Calculated properties

[r2SCAN meta-GGA] interstitial H near the SiO2/Si(110) interface, 5.2 Å into the amorphous SiO2 from interface 2, bonded to 1 O at charge +1, bonded to 1 Si at charge -1, Fermi level at the VBM of Si, against H2 molecules (remark: one site in one model; a lower state of another sort isn't counted; not checked against measurements): E_form(q = 0) = 2.30 eV